BaRh2GaAs (space group I4mm), (100) surface, 6.3 Å film by PBEsol → WF 3.8 eV
BaSr2Pd2Cd2 (space group C2/c) by r2SCAN → cell volume per atom 30 A^3/atom
Hf4Ir3Zn (space group #139), neutral B in an interstitial position (B_{i}), 32-atom cell by PBEsol → density of states within about 0.4 eV of the Fermi energy 0.581 states/eV per atom
Sr2CaI6 (space group #12) by r2SCAN+D3(BJ) → reciprocal of the direction-averaged inverse hole effective mass 0.808 m₀